First-principles data

Calculations on MgNi2 in Pnma with HISS yield a DOS near EF (about ±0.4 eV) of 0.416 states/eV per atom. With HSE06+D3(BJ), we obtain for C7H3ClN2O2 in P-1 (at 1.5 GPa) a calculated band gap of 3.83 eV. Calculations on NbAu3Zn2 in P4/mmm with PET-OMat-S (machine-learned potential) yield a ΔEf of -0.20 eV per atom. Calculations on ilmenite-type calcium tin oxide (+2.25% shear strain between [1-100] and [11-20]) with PBEsol yield a strong-absorption onset (α = 10 μm⁻¹) of 4.042 eV, an optical reflectivity at a wavelength of 589 nm of 12.27 %, a real part of the complex refractive index at 589 nm of 2.078, an imaginary refractive index (589 nm) of 0.000, a real part of the complex refractive index at 193 nm of 2.427 and an imaginary refractive index (193 nm) of 0.538. Calculations on Ni2AuCuIn2 in P3m1 with MACE-MPA-0 (machine-learned potential) (remark: without LO-TO splitting) yield a highest phonon wavenumber at q = 0 (without LO–TO splitting) of 174 cm⁻¹. Calculations on Ca2Ag8BiSb in P-4m2 with r2SCAN yield a DOS near EF (about ±0.4 eV) of 0.335 states/eV per atom. With LAK, we obtain for CsKInBi in R3m (at 1 GPa) an average volume per atom of 43.5 Å3/atom. Calculations on CdPd5AlGa in I4mm with MS0 yield an average volume per atom of 14.8 Å3/atom.